{"compound": "Li2HoYTe4", "space_group": "P-3m1", "method": "HSE06", "remark": "4f levels left out", "calculated E_g (direct) [eV]": 2.44, "calculated band gap with SOC [eV]": 1.23}
{"compound": "Ba2HfO4", "space_group": "I4/mmm", "system": "(001) surface", "method": "r2SCAN", "remark": "with the H2O split", "E_ads(H2O) [eV]": -1.40}
{"compound": "LiBeVO4", "space_group": "R3", "method": "r2SCAN", "atomic volume [A^3/atom]": 10.9}
{"compound": "CsY30N30", "space_group": "C2/m", "method": "r²SCAN+rVV10", "ΔE_f [eV per atom]": -1.91}